- β-Si3N4 (P63/m), P on Si's site next to interstitial H, charge +1, spin 1/2, about C1 symmetry, nucleus: P with 4 N at 1.65 to 1.66 Å, part of the defect, 3.11 Å from the atom with the most spin: PBEsol on HSE06 geometries (remark: this charge is never the stable one; the isotropic part lacks core polarization; in a test radical the isotropic part was over 25% off the all-electron value) ³¹P Fermi contact hyperfine constant 3.00 MHz, axial hyperfine parameter b of phosphorus-31 (with A∥ = a + 2b) 1.72 MHz
- indium gallium oxide (amorphous, 1 In per 2 Ga), Ga atom (bonded to 5 O; 3.72 Å from the defect) at an O vacancy holding one H (charge -1; as H on metal; the missing O was bonded to 2 In and 1 Ga; nearest metals Ga at 1.5 Å, In at 2.0 Å, In at 2.4 Å, Ga at 3.0 Å and Ga at 3.4 Å): HSE06 on r2SCAN geometries (remark: such values missed their lab check; a learned potential made the glass; metals trap two of the electrons, and in HSE06 such forms are almost never as stable as charge +1) ⁷¹Ga quadrupole coupling constant (C_Q) 21.9 MHz
- gallium zinc oxide (amorphous, 1 Ga per 1 Zn), Zn atom (bonded to 3 O; to 4 O without the defect; 2.84 Å from the defect) at interstitial H (charge -1; as a hydroxyl; nearest metals Ga at 2.5 Å, Ga at 2.5 Å, Zn at 2.5 Å, Zn at 2.6 Å and Zn at 2.8 Å): DFT-r2SCAN (remark: such values missed their lab check; a learned potential made the glass; metals trap two of the electrons, and in HSE06 such forms are almost never as stable as charge +1) C_Q (e²qQ/h) of ⁶⁷Zn 33.7 MHz, quadrupole asymmetry parameter η 0.65
- indium zinc oxide (amorphous, 1 In per 1 Zn), O atom (bonded to 3 In and 1 Zn; 3.19 Å from the defect) at an O vacancy (charge +2; the missing O was bonded to 3 In and 1 Zn; nearest metals Zn at 2.1 Å, In at 2.4 Å, In at 2.6 Å, In at 2.7 Å and Zn at 2.8 Å): DFT-r2SCAN (remark: such values missed their lab check; a learned potential made the glass) ¹⁷O quadrupolar coupling constant C_Q -2.64 MHz, quadrupole asymmetry parameter η 0.38
- gaseous ZnH(NEtMe): PBE0-D3(BJ) μ 0.52 D, E$_{HOMO}$ -5.71 eV, computed frontier orbital energy gap 5.33 eV, vibrational zero-point energy 304.7 kJ mol⁻¹, standard molar entropy S°_m(298 K) 356 J/(mol K), strongest infrared absorption peak, harmonic wavenumber 2953 1/cm
- amorphous indium gallium zinc oxide with an atomic ratio of In:Ga:Zn = 5:1:6, O atom (bonded to 2 Ga and 2 Zn at 1.83 to 2.49 Å), quenched sample no. 3, free of defects: HSE06 on r2SCAN geometries (remark: such values missed their lab check; a learned potential made the glass) ¹⁷O quadrupolar coupling constant C_Q 4.83 MHz
- ZnCl$_2$ on hydroxylated wz-ZnO(0001) with 5.6 nm⁻² bridging OH, associative (non-dissociative) adsorption at 0.92 nm⁻²: r2SCAN+rVV10 (remark: the slab has an unscreened polarization field; a bond of the surface opens) length of the shortest adsorbate-to-surface Cl-Zn bond 2.30 Å, length of the shortest adsorbate-to-surface Zn-O bond 1.95 Å, largest Zn-Cl bond length change upon adsorption 0.369 Å
- atomic F adsorbed on Mo(321) precovered with 5.4 F per nm², 1.11 nm² cell: rev-vdW-DF2 Bader net charge Q$_{ads}$ -0.72 e, ΔΦ (after minus before adsorption) 0.01 eV, highest harmonic wavenumber of the adsorbate 373 1/cm